Compound & System & Method & Remark & Molecular E$_{ads}$, negative for exothermic adsorption [eV] \\
\hline
methylated a-SiO$_2$ (SiOCH model) with 2.8 Si-CH$_3$ and 1.4 OH per nm² & 1,2-ethanedithiol adsorbed, 1.45 nm² cell & ωB97M-V//r2SCAN+rVV10 & not checked against measurements; one patch of a glass that a learned potential made; the slab may have a lower form & -0.82 \\